Calculated properties

## (2×1)-reconstructed Ge(100) surface with each dimer atom capped by a single H, etch step (*Ge)GeF3 + HF(g) + NH3(g) → *GeH + GeF4(g) + NH3(g) (HF breaking the last Ge-Ge back bond, with NH3 as the proton's relay; once the site has reacted with 2 HF), lateral cell size: 1.28 nm²
r2SCAN+rVV10 results
remark: may include the relief of strain in an etched pit
length of the newly formed Ge–H bond in the product: 1.54 Å